First-principles data

We ran optB88-vdW on Ba2IrZnN in P4/mmm and found that its theoretical energy gap is 0.00 eV.